DFT results

cesium mercury zirconium sulfide Cs₂Hg₃Zr₂S₈ (P-1) by HSE06 hybrid DFT -> calculated smallest direct gap 3.126 eV
ScPO₄ (P2/c) by r2SCAN meta-GGA -> harmonic average of the effective mass of holes over crystal directions 1.943 m0
tungsten niobium carbide W₃NbC₄ (P-6m2) by revTPSS -> density of states N(E) averaged over approximately EF ± 0.2 eV 0.316 states/eV per atom
BaNiCu (P-6m2) by SG4 -> elastic Debye temperature θD 228.4 K
Li6YLuP4 (C2/m) by HISS -> V/N 16 Å^3/atom
GaAl₂BP₄ (Pmm2) by WC -> V/N 18 Å^3/atom
Ca₃SeC₃ (P-6m2), biaxially strained by +2% in the (0001) plane by PET-MAD-S 1.6+D3(BJ) (machine-learned potential) -> E(ε) − E(0) 7.511 meV atom⁻¹, average of the two in-plane principal stresses (tension taken as positive) 3.156 GPa
silver cadmium indium sulfide AgCd₂InS₄ (I-42m), biaxially strained by -1.5% in the (001) plane by r2SCAN meta-GGA (remark: doubtful) -> static dielectric constant 9